DFT (PBEsol) run on PbZrO3 (P4mm), +0.75% equibiaxial strain in (001) finished: lattice constant a = 4.144 Å, lattice constant c = 4.219 Å, density = 7.937 g/cm³, mean distance to the nearest neighbour = 2.139 Å, shortest distance from Zr to its first shell of neighbours = 1.975 Å, longest distance from Zr to its first shell of neighbours = 2.245 Å [experiment: unstrained PbZrO3 (Pbam): density = 8.3 g/cm³]
DFT (PBE) run on Cd3SeTe2 (P-3m1), 1 GPa finished: lattice constant a = 4.193 Å, lattice constant c = 10.45 Å, density = 7.009 g/cm³, mean distance to the nearest neighbour = 2.957 Å, mean distance from the Cd site to its 6 nearest neighbours = 2.983 Å